crystal & space group & case & theory & remark & result \\
\hline
rhombohedral Y$_{5}$C & R$\bar{3}$m & - & PBEsol & - & mean atomic volume 27 Å^3/atom \\
rhombohedral Rb$_{2}$ZrI$_{3}$Br$_{3}$ & R$\bar{3}$m & SL with (m, n) = (2, 2) & PBEsol & - & mean atomic volume 38 Å^3/atom \\
tetragonal Rh$_{3}$Ir & I4/mmm & - & rSCAN & doubtful: it includes the strain energy of another functional's geometry & heat of formation 0.0 eV/atom \\
monoclinic ordered Al$_{2}$Se$_{1.5}$S$_{0.5}$Te & Cm & - & r²SCAN & - & heat of formation -0.9 eV/atom \\
monoclinic TiWCoCu & Pm & - & BEEF-vdW & doubtful & largest local magnetic moment (spin contribution) 0.376 μ_B \\
trigonal Hg$_{5}$ZnSeSTe$_{4}$ & P3m1 & SL with (m, n) = (1, 1) & SCAN & - & theoretical E$_{g}$ 0.0 eV \\
tetragonal ordered BaZr$_{0.5}$Ti$_{0.5}$O$_{3}$ & P4/mmm & SL with (m, n) = (1, 1) & LDA & doubtful & CBM effective mass 0.66 m_e \\
Sc2TeS & R3m & - & PBEsol & - & mean atomic volume 20 Å^3/atom \\
orthorhombic ordered Ba$_{0.5}$Sr$_{0.5}$Se$_{0.25}$S$_{0.25}$Te$_{0.5}$ & Pmm2 & SL with (m, n) = (1, 1) & HSE06 & - & mean atomic volume 36 Å^3/atom \\
Sr3Ca3SeTeS4 & P1 & 1 + 1 superlattice & HSE06 & - & theoretical E$_{g}$ 2.9 eV \\
orthorhombic BaAgS$_{2}$ & Cmcm & - & r2SCAN+rVV10 & - & mean atomic volume 26 Å^3/atom \\
triclinic ordered MgSnSb$_{0.5}$P$_{0.5}$As & P1 & SL with (m, n) = (2, 2) & HSE06 & - & theoretical E$_{g}$ 1.2 eV \\
NbS2 & R-3m & - & rev-vdW-DF2 & - & mean atomic volume 20 Å^3/atom \\
orthorhombic ordered Zr$_{0.5}$Ti$_{0.5}$MnCo & Imm2 & SL with (m, n) = (1, 1) & PET-OMat-S (machine-learned potential) & - & Debye temperature (elastic) 373.7 K \\
orthorhombic Ag$_{2}$ScInS$_{4}$ & P222$_{1}$ & SL with (m, n) = (2, 2) & HSE06 & - & average distance from Sc to its 4 nearest neighbors 2.451 angstrom \\
tetragonal Zr$_{8}$FeNiCo$_{2}$ & P42$_{1}$2 & SL with (m, n) = (2, 2) & MACE-MPA-0 (machine-learned potential) & - & G$_{Hill}$ 23.88 GPa; polycrystalline Young's modulus (Hill) 67.13 GPa; ν$_{VRH}$ 0.406; isotropic aggregate V$_{P}$ 4.585 km s⁻¹; polycrystalline transverse sound velocity 1.826 km s⁻¹; Debye temperature (elastic) 232.5 K \\
hexagonal Sc$_{2}$Al & P6$_{3}$/mmc & - & r²SCAN & - & average DOS within approximately ±0.4 eV of the Fermi level 1.038 states/eV per atom \\
orthorhombic RuWO$_{4}$ & Cmmm & SL with (m, n) = (1, 1) & PBEsol & - & bulk modulus K 281 GPa \\
monoclinic Ir$_{3}$SiGe & P2/m & SL with (m, n) = (1, 1) & PBEsol & - & mean atomic volume 15 Å^3/atom \\
HgGeBiSb & P-4 & 2 + 2 superlattice & TPSS & doubtful: it includes the strain energy of another functional's geometry & heat of formation 0.2 eV/atom \\
tetragonal Fe$_{3}$AlSiGe & P4/mmm & SL with (m, n) = (1, 1) & r²SCAN & - & average DOS within approximately ±0.4 eV of the Fermi level 0.594 states/eV per atom \\
orthorhombic ScTiAu$_{2}$ & Pmm2 & SL with (m, n) = (1, 1) & HSE06 & - & mean atomic volume 18 Å^3/atom \\
rhombohedral IrPtAl$_{2}$ & R$\bar{3}$m & SL with (m, n) = (4, 4) & PET-MAD-S 1.6 (machine-learned potential) & - & mean atomic volume 14 Å^3/atom \\
hexagonal Mn$_{3}$Co & P$\bar{6}$m2 & - & PBEsol & - & average DOS within approximately ±0.4 eV of the Fermi level 1.336 states/eV per atom \\